First-principles data

Rb₃AuPb₄ (Pmmn); r²SCAN; ΔEf: -0.4 eV/atom